Calculated properties

Task: estimate the a learned potential, on a structure that the potential relaxed and DFT didn't result for Li7SbSi2O10 (space group C2/m).
Answer: volume by a learned potential, on a structure that it relaxed and DFT didn't 8.04 Å³ per atom, formation energy by a learned potential, on a structure that it relaxed and DFT didn't -2.494 eV per atom and energy above rivals by a learned potential, on a structure that it relaxed and DFT didn't 84 meV per atom